First-principles data

With r²SCAN+rVV10, we obtain for a short-circuited metal-insulator-metal stack (metal: Pt(111), insulator: wurtzite Al0.67Sc0.33N(0001)) (8 cation planes thick, ordered alloy with zigzag chains of the rarer cation, fcc Pt strained to fit the film, abrupt single-domain model, with Ga in place of all the outermost cations at its top interface, polarized toward the top interface, planes counted from the interface that the polarization points away from) (remark: not checked against measurements) an out-of-plane polar cation-anion offset in cation plane 1 of 0.44 Å, an out-of-plane polar cation-anion offset in cation plane 2 of 0.52 Å, an out-of-plane polar cation-anion offset in cation plane 3 of 0.52 Å, an out-of-plane polar cation-anion offset in cation plane 4 of 0.52 Å, an out-of-plane polar cation-anion offset in cation plane 5 of 0.51 Å and an out-of-plane polar cation-anion offset in cation plane 6 of 0.50 Å.